At the r2SCAN level, a substitutional P impurity at the Si site (site 2 of 6) in ordered Sn₀.₂Ge₀.₂Si₀.₆ [No. 160] (sublattice concentration 1/18) shows a substitutional energy of 0.5 eV.
At the RPBE level, WGeSi [No. 107] shows an average DOS within approximately ±0.2 eV of the Fermi level of 0.184 states/eV per atom and a mean Fermi velocity ⟨vF⟩ of 4.757 10⁵ m/s.
At the PBE level, the (10-10) surface plane of Hf₂ZrC₃ [No. 164] (thickness t = 11.4 Å) shows an average DOS within approximately ±0.2 eV of the Fermi level of 0.497 states/eV per atom.
At the PET-OMat-S (machine-learned potential) level, a sheet of NiSn₃O₄ (remark: doubtful: the cell and its end members may not have kept one structure) shows a ΔE_mix vs. isostructural 2D SnO and 2D NiO of 2.889 meV per atom.
According to PBE, a neutral Si vacancy (next to 1 Ge and 3 Sn) in Si4Ge3Sn [P3m1] (32-atom cell) has an average DOS within approximately ±0.4 eV of the Fermi level of 0.172 states/eV per atom.
According to PBEsol, neutral H in an interstitial position in zinc-blende Si₀.₅Ge₀.₅ (32-atom simulation cell) has a max. displacement of host atoms of 0.511 Å.
At the r2SCAN level, the (001) surface plane of scheelite zirconium orthogermanate (thickness t = 5.3 Å) shows an IP of 7.7 eV.
At the rigid-ion Morse (force field) level, the (0001) surface plane of α-quartz germanium oxide (thickness t = 5.7 Å) shows a surface formation energy of 2.3 J/m2.
At the PBE level, Y₂AlSi₂ [No. 71] shows an average DOS within approximately ±0.4 eV of the Fermi level of 0.440 states/eV per atom.
At the r2SCAN level, the (11-20) surface plane of norsethite BaMgC₂O₆ [No. 166] (thickness t = 5.0 Å) shows a mean nearest-neighbor separation of 1.493 Å, a slab thickness between the outermost nuclei of 4.585 Å and a minimum nearest-neighbour distance of 1.250 Å.
According to PET-OMAD-S (machine-learned potential), Ga₃AlAsN₃ [No. 6] has a mixing energy relative to Ga₃AlN₄ and Ga₃AlAs₄ in the Pm structure of 247.8 meV per atom.
At the PBE level, the (11-20) surface plane of ordered W₀.₅Mo₀.₅N [No. 194] (thickness t = 5.6 Å) shows an average DOS within approximately ±0.2 eV of the Fermi level of 0.524 states/eV per atom.
At the rVV10 level, a sheet of boron monoarsenide [No. 194] (3-layer slab) shows a conduction band minimum below the vacuum level of 4.9 eV.
According to PBE, a substitutional Ga impurity at the Si site in 3C-carborundum (sublattice concentration 1/16) has a substitutional energy of 2.5 eV.
According to PBEsol, the (100) surface plane of VMnC [No. 119] (thickness t = 3.9 Å) (remark: doubtful) has an average DOS within approximately ±0.2 eV of the Fermi level of 1.139 states/eV per atom.
At the PBEsol level, the (11-20) surface of Sr2PtAgAs2 [P-6m2] (8.7 Å film) shows a mean nearest-neighbor separation of 2.655 Å, a slab thickness between the outermost nuclei of 6.746 Å and a minimum nearest-neighbour distance of 2.401 Å.